Computed values

Cu$_{6}$InO$_{8}$Cl (Fm-3m, cubic), neutral interstitial H ($\mathrm{H_{i}}$), 32-atom supercell, elemental reference states; r2SCAN; formation enthalpy -0.22 eV
TiNb$_{2}$Ru$_{3}$ (P-3m1, trigonal), (11-20) surface plane, 8.8 Å thick film; PBEsol; calculated energy gap 0.00 eV
Hf2CBi (P63/mmc), (11-20) surface, 6.8 Å film; PBEsol (remark: doubtful); D(E) averaged from about 0.2 eV below to about 0.2 eV above E$_{F}$ 0.565 states/eV per atom
In$_{5}$As$_{2}$Sb$_{3}$ (Imm2, orthorhombic), (0 1 0) surface plane, 11.2 Å thick film; r2SCAN; ionisation energy 4.90 eV
CsCuZrSe3 (Cmcm), Sb substituting for Se (6-fold site), 1 in 18; r2SCAN; length of lattice vector a 3.915 Å; lattice constant b 16.29 Å; c lattice constant 10.29 Å; average distance from the impurity site to its closest neighbour 2.538 Å; ΔV/V (per-atom volumes) 1.068 %
Mg4La2IrRh (Amm2), (010) surface, 4.1 Å film; r2SCAN; surface energy γ 0.77 J m-2
Zr$_{6}$BI$_{12}$ (R-3, rhombohedral), neutral Zr-on-I antisite ($\mathrm{Zr_{I}}$) (3-fold site), 38-atom supercell; BEEF-vdW; D(E) averaged from about 0.4 eV below to about 0.4 eV above E$_{F}$ 0.326 states/eV per atom
Al2O3 (Pm), neutral O vacancy (site 1 of 9), 30-atom cell; HSE06; calculated largest spacing between adjacent energy levels near the Fermi level 4.115 eV; calculated electronic gap between occupied and empty levels 4.115 eV; vs expt.: undoped Al2O3 (phase not stated): band gap 8.8 eV